First-principles data

Within r2SCAN, ZrTaO4 (space group P21/c) is found to have a states at the Fermi level per eV per atom of its element (Zr 4d) of 0.92, a states at the Fermi level per eV per atom of its element (Ta 5d) of 1.57 and a states at the Fermi level per eV per atom of its element (O 2p) of 0.084. Within r2SCAN, V5Rh6Ga (space group Immm) is found to have a states at the Fermi level per eV per atom of its element (V 3d) of 0.63, a states at the Fermi level per eV per atom of its element (Rh 4d) of 0.22, a states at the Fermi level per eV per atom of its element (Ga 4s) of 0.034 and a states at the Fermi level per eV per atom of its element (Ga 4p) of 0.12. Within r2SCAN, TaRuRhZn (space group F-43m) is found to have a states at the Fermi level per eV per atom of its element (Ta 5d) of 0.063, a states at the Fermi level per eV per atom of its element (Ru 4d) of 0.14, a states at the Fermi level per eV per atom of its element (Rh 4d) of 0.11 and a states at the Fermi level per eV per atom of its element (Zn 3d) of 0.002. BaIr2Zn2B (space group P4/mmm) was studied in r2SCAN, where its states at the Fermi level per eV per atom of its element (Ba 5d) equals 0.69, its states at the Fermi level per eV per atom of its element (Ir 5d) equals 0.23, its states at the Fermi level per eV per atom of its element (Zn 3d) equals 0.008 and its states at the Fermi level per eV per atom of its element (B 2p) equals 0.15. Within r²SCAN+U+rVV10, RbTi2Br8 (space group P-1) is found to have a states at the Fermi level per eV per atom of its element (Ti 3d) of 3.49 and a states at the Fermi level per eV per atom of its element (Br 4p) of 0.30. Fe2CoPt3 (space group Cmmm) was studied in r2SCAN, where its states at the Fermi level per eV per atom of its element (Fe 3d) equals 0.67, its states at the Fermi level per eV per atom of its element (Co 3d) equals 1.15 and its states at the Fermi level per eV per atom of its element (Pt 5d) equals 0.25. Ti2MnPt (space group P4/mmm) was studied in r2SCAN, where its states at the Fermi level per eV per atom of its element (Ti 3d) equals 0.73, its states at the Fermi level per eV per atom of its element (Mn 3d) equals 0.22 and its states at the Fermi level per eV per atom of its element (Pt 5d) equals 0.35. Y2Pd3ZnSi4 (space group P-4m2) was studied in r2SCAN, where its states at the Fermi level per eV per atom of its element (Y 4d) equals 0.44, its states at the Fermi level per eV per atom of its element (Pd 4d) equals 0.15, its states at the Fermi level per eV per atom of its element (Zn 3d) equals 0.013 and its states at the Fermi level per eV per atom of its element (Si 3p) equals 0.27.